First-principles data

Crystal  Symmetry  Theory  Volume per atom [Å^3/atom]
Na4SrGe2Se6  C2  r2SCAN+rVV10  26
Ca2VIr3  P63/mmc  r2SCAN  18
RbAgI2  Cmcm, #63  r2SCAN+rVV10  40
Nb2Ni2In  P4/mbm, #127  r2SCAN  15
RbLiMnI4  I-4  r2SCAN+U+rVV10  41
La2FeAgN  P4/mmm, #123  r2SCAN  21
Fr2NpO2Br4  P21/c  r2SCAN+rVV10  34
SrNpN3  C2/m  r2SCAN  15
Ba8Au2Sb  Cm, #8  r2SCAN  49
La2Rh3Pt  R-3m  r2SCAN  19
PbSn2Po3  Immm, #71  r2SCAN+rVV10  35
Hf4AuC2Bi  P-6m2, #187  r2SCAN  17